crystal	symmetry	system	theory	length of lattice vector a [Å]	⟨d⟩ from the doped site to its 8 NNs [Å]	volume change per atom [%]
B2 CuPd	Pm$\bar{3}$m, no. 221	Ta on the Pd site, 1/16 substitution	r²SCAN	2.984	2.620	0.396